Calculated properties

InGaAlN3 (P3m1) was studied in DFT-PBEsol, where its reciprocal of the direction-averaged inverse hole effective mass equals 0.462 mₑ, its polycrystalline shear modulus in the Voigt-Reuss-Hill approximation equals 80.98 GPa, its polycrystalline Young's modulus (Hill) equals 209.4 GPa, its second-order elastic constant C11 equals 282.7 GPa and its second-order elastic constant C12 equals 112.1 GPa.